Simulation summary

an As dangling bond (backed by two Ga and one Al) with added OH near the interface of Al2O3 on As-terminated GaAs(001), 1.0 Å into the GaAs from interface 2, the lower As-terminated (001) face of GaAs against Al2O3 / HSE06 (remark: one site in one model; the site was built around H, so may be tight; a lower structure may be missing; the passivant also bonds to other atoms; not checked against measurements) / E_bind (> 0 for bound) with respect to free OH•, EF at VBM(GaAs): 2.34 eV / binding energy (positive if bound) relative to a free OH radical, Fermi level at mid-gap of GaAs: 2.96 eV / Eb (positive = bound) vs. free OH radical, EF = E_CBM of GaAs: 3.26 eV
a Ga dangling bond (backed by three N) with added OH near the interface of Si3N4 on the polar faces of Al0.25Ga0.75N, 0.6 Å into the Al0.25Ga0.75N from interface 1, the metal face, (0001), of Al0.25Ga0.75N against Si3N4 / HISS (remark: one site in one model; the site was built around H, so may be tight; a lower structure may be missing; the passivant also bonds to other atoms; its depth differs with its charge; not checked against measurements) / free-radical OH binding energy (positive for binding), total charge 0 unchanged: 5.52 eV / binding energy (positive if bound) relative to a free OH radical, Fermi level at mid-gap of Al0.25Ga0.75N: 4.44 eV
regular Si-Si bond with added OH near the interface of Si4O5N2 on Si(001), d_int = 1.0 Å (in Si, from interface #1) / HSE06 (remark: one site in one model; a lower structure may be missing; the defect moves or rebonds away from this site; not checked against measurements) / OH-radical binding energy, positive if bound, Fermi level at the conduction-band bottom of Si: 3.60 eV
N dangling bond (backed by three Ga) with added OH near the interface of Si3N4 on the polar faces of GaN, N-face GaN(000-1)/Si3N4, interface no. 2, 1.0 Å on the GaN side / r²SCAN (remark: one site in one model; the site was built around H, so may be tight; a lower structure may be missing; a nearby site is lower; a lower state of another sort isn't counted; its depth differs with its charge; not checked against measurements) / free-radical OH binding energy (positive for binding), total charge 0 unchanged: 1.99 eV / E_bind (> 0 for bound) with respect to free OH•, EF at VBM(GaN): 1.99 eV / binding energy (positive if bound) relative to a free OH radical, Fermi level at mid-gap of GaN: 1.72 eV / Eb (positive = bound) vs. free OH radical, EF = E_CBM of GaN: 0.54 eV